Calculations on Ti5Cu8Al3 in Pm-3m with r2SCAN meta-GGA yield a shear modulus of elasticity of 57.5 GPa and a Young's modulus of 152 GPa.
With r2SCAN meta-GGA, we obtain for Hf3Ti4Fe16In in P-43m a shear modulus of elasticity of 88 GPa and a Young's modulus of 221 GPa.